Simulation summary

| Compound | Case | Theory | Remark | Minimum adsorbate–substrate bond length d(Cl–W) [Å] | Longest Cl–W(surf) bond length [Å] | z − z(top heavy atom of the adsorbate-free surface) [Å] |
|---|---|---|---|---|---|---|
| pristine W(110) | Cl atom (bonded to 3 W of the surface; one of 2 alike) of reacted TiCl4 (split into Cl2Ti (on W) and 2 × Cl (on W)), coverage 0.88 per nm² | r2SCAN+rVV10 | other products may be lower | 2.49 | 2.61 | 1.9 |